Calculated properties

[HSE06 ΔSCF on r2SCAN+rVV10 geometries] hydroxylated monoclinic ZrO2 (-111) facet with 4.5 μ-OH groups per nm², surface Zr atom (bonded to 6 O, and to N of the adsorbate; 1.5 Å below the adsorbate-free surface's top heavy atom; one of 2 alike) beside the adsorbed product of the step O-H* + Hf(NEtMe)4 → O-Hf(NEtMe)3* + HNEtMe, surface coverage 0.75 nm⁻² (remark: its lab check passed, but had no case like this; the product may have lower forms; less sure for a transition metal in a compound): Zr 3d5/2 binding energy shift relative to the substrate peak = 0.00 eV